Calculated properties

* clean Cu(111) vs. amorphous TiO₂ with 4.1 OH/nm², initial uptake of tetrakis(tert-butoxo)hafnium with no inhibitor, 10 Pa precursor partial pressure: transition-state theory on optB88-vdW//r2SCAN+rVV10 (no better than guessing on published processes) (remark: r2SCAN+rVV10 missed its lab check on sticking probabilities; first steps on ideal surfaces, not a film's selectivity; one patch of a glass that a learned potential made; this approach missed its lab check on selectivity; uptake on TiO2 may be too high) log10 of the uptake selectivity for Cu(111) over TiO₂ (ratio of rates) at 150 °C -0.5
* a-InZnO (In:Zn = 1:1), O atom (bonded to 1 In and 3 Zn; 3.11 Å from the defect) at an O vacancy holding one H (charge -1; as H on metal; the missing O was bonded to 1 In and 3 Zn; nearest metals Zn at 1.8 Å, Zn at 2.1 Å, In at 2.2 Å, Zn at 2.4 Å and Zn at 3.3 Å): DFT-r2SCAN (remark: such values missed their lab check; a learned potential made the glass; it may ionize in a larger cell; metals trap two of the electrons, and in HSE06 such forms are almost never as stable as charge +1) oxygen-17 quadrupolar coupling C_Q -1.37 MHz, η (EFG) 0.52
* dipolar dissociation (DD) channel e⁻ + SiF(OH)₂ → [OH]⁻ + [SiF(OH)]⁺ + e⁻ (gas phase): ωB97M-V//ωB97X-D3(BJ) (remark: not checked against measurements) reaction threshold energy from thermochemistry at 0 K 11.40 eV
* subsurface interstitial N under the ferromagnetic Co(0001) surface, N coverage of 2.1 atoms/nm², most favorable site 2.15 to 4.3 Å beneath the surface: RPBE on rescaled rev-vdW-DF2 geometries (remark: the same calculation in rev-vdW-DF2 missed its lab check on pure metals) E_abs = E(host + N) − E(host) − [E(NH₃, gas) − 3/2 E(H₂, gas)] 1.84 eV, E_rel with respect to N_ads 1.10 eV